Calculated properties

Compound & Case & Method & Remark & Result \\
\hline
P63/mmc BN(0001) on Im-3m Fe(110) & - & r²SCAN+rVV10 & this method missed its lab check & out-of-plane static dielectric constant of the film 3.26 \\
P63/mcm Ti5Si3(0001) on R-3m YOF(0001) & - & r²SCAN+rVV10 & - & closest atomic contact across the interface 2.02 Å; interfacial dipole 0.68 eV \\
monolayer WSe2 on VSe2 & - & r²SCAN+rVV10 & - & energy per unit area to separate the interface into unrelaxed slabs 0.354 J m⁻²; interface distance d 3.252 Å; work function Φ of the contact 5.223 eV; change in vacuum level upon adsorption of the 2D material -0.241 eV \\
Au(001) contact on InP(001) with P replaced by C at the interface & 1.43·10¹⁴ at./cm² & HSE & a lone dopant may differ; an idealized interface; the same calculation in r2SCAN failed its lab check on Si and Ge & energy at the P site in bulk InP relative to the main interface site 0.75 eV; E(P site, 4th atomic layer of InP) − E(main interface site) 0.20 eV; dopant energy on the P lattice site in the second InP atomic layer from the interface, relative to the primary interface site 0.00 eV \\
Ba on Si(111) & - & r²SCAN & - & interfacial energy γ -0.30 J m⁻² \\
rhombohedral BaGeF6(01-12)/orthorhombic Sr2SnS4(010) interface & - & r²SCAN+rVV10 with HSE06 band edges & - & band offset VBM(BaGeF6) − VBM(Sr2SnS4) -4.80 eV; band offset CBM(BaGeF6) − CBM(Sr2SnS4) 0.17 eV \\
Ta3Sb/AlGaN2(000-1) & - & r²SCAN & - & interfacial energy γ 0.70 J m⁻² \\
film of tetragonal Zr3Te(110) on cubic SrTiO3(100) & - & r²SCAN+rVV10 with HSE06 band edges & this method failed a lab check: a barrier's change between two metals on one substrate & electron barrier height 0.07 eV; hole barrier height 3.27 eV \\
ScPt/InP(001) & - & r²SCAN & - & interfacial energy γ 0.28 J m⁻² \\
a-HfO2–CoTi interface & - & r²SCAN with HSE06 band edges & a learned potential made the glass; doubtful & hole barrier height 4.187 eV \\
a-Al2O3–crystalline Pt3Ta interface, with 7 O/nm² at the interface & - & r²SCAN & a learned potential made the glass & work function of the separated electrode 5.878 eV; work per unit area to separate the interface without relaxation 2.253 J m⁻² \\
Cmcm V2B3(111) on Pnma Ca2Ge(001) & - & r²SCAN+rVV10 & this method failed a lab check: work of separation & interface separation energy 1.91 J m⁻² \\